Simulation summary

beta-Ga2O3, carbon interstitial, total magnetization (μB): 0 for q = 0, 1 for q = -1, metastable minimum for q = 0 by DD-r2SCAN (remark: a lower electronic state was found; such values missed their lab check) -> optical ionization energy (vertical) for electron detrapping from charge -1 3.07 eV
monoclinic HfO2, lanthanum-for-hafnium substitution, total magnetization (μB): 2 for q = +1, 1 for q = 0 by HISS (remark: the same atoms are lower as another defect; the host also self-traps holes; such values missed their lab check) -> vertical optical ionization energy, hole to the valence band, initial charge state +1 2.20 eV
beta-Si3N4 (space group No. 176), phosphorus-for-nitrogen substitution, N site with Si coordination number 3 and average bond distance 1.74 Å, supercell moment 1 μB for charge -1, 0 μB for charge -2, metastable atomic arrangement for charge -2 by HSE06 (remark: one charge is never the lowest (negative U); such energies were too low in their lab check) -> optical ionization energy (vertical) for electron detrapping from charge -2 2.55 eV, vertical emission energy for radiative hole capture at charge state -2 3.21 eV
monoclinic ZnGaInO4 (space group No. 10), manganese-for-gallium substitution, no cation disorder, net spin moment per supercell 4 μB in charge state 0 and 5 μB in charge state -1 by HISS (remark: such values missed their lab check) -> optical ionization energy (vertical) for electron detrapping from charge -1 2.49 eV, vertical emission energy for radiative hole capture at charge state -1 1.55 eV
monoclinic ZrO2 (space group P21/c), Re on Zr's site, net spin 2 μB at charge -1 and 1 μB at charge -2, in a metastable form at charge -1 by HISS (remark: one charge is never the lowest (negative U); the spin is unsure; a lower electronic state was found; such values missed their lab check) -> optical ionization energy (vertical) for electron detrapping from charge -2 1.64 eV
α-quartz SiO2, nitrogen interstitial, total magnetization (μB): 1 for q = -2, 0 for q = -3, metastable minimum for q = -2 by r2SCAN (remark: one charge is never the lowest (negative U); an unsure charge correction; such energies were too low in their lab check) -> optical ionization energy (vertical) for electron detrapping from charge -3 3.35 eV, vertical emission energy for radiative hole capture at charge state -3 3.25 eV
4H-SiC, interstitial silicon, total magnetization (μB): 0 for q = +4, 1 for q = +3, metastable minimum for q = +3 by r2SCAN (remark: one charge is never the lowest (negative U); an unsure charge correction; such energies were too low in their lab check) -> optical ionization energy (vertical) for electron detrapping from charge +3 1.60 eV, vertical emission energy for radiative hole capture at charge state +3 1.01 eV
HfZrO4 (space group Pc), Mn on Hf's site, net spin 2 μB at charge +1 and 3 μB at charge 0 by HSE06 (remark: the spin is unsure; may be a broken-symmetry spin state; the host also self-traps holes; such energies were too low in their lab check) -> vertical optical ionization energy, hole to the valence band, initial charge state +1 2.03 eV